## β-Si3N4(0001) slab with 6.0 F and 6.0 NH per nm² on its surface, C atom (in C11H13Hf; bonded to H, 2 C and Hf; one of 10 alike) of reacted HfCp2Me2 (split into C11H13FHf (with F from the slab, with no bond to the surface) and CH3 (on Si)), coverage 0.67 per nm²
PBEsol ΔSCF on r2SCAN+rVV10 geometries results
remark: its lab check passed, but had no case like this; other products may be lower
C 1s binding energy (referenced to the vacuum level of the adsorbate-free surface, calibrated to one measured line): 290.05 eV

## α-cristobalite SiO2(101) surface with 4.9 single silanol groups per nm², C atom (in C3H9O4Si; bonded to 3 H and Si) of the adsorbed product of the step O-SiMe2(OMe)* + O3 → O-SiMe(OMe)(OOOMe)* (earlier: SiMe2(OMe)2 binds at O-H and loses OMe as MeOH), coverage 0.61 per nm²
r2SCAN ΔSCF on r2SCAN+rVV10 geometries results
remark: its lab check passed, but had no case like this; the product may have lower forms
C 1s binding energy (referenced to the vacuum level of the adsorbate-free surface, calibrated to one measured line): 290.30 eV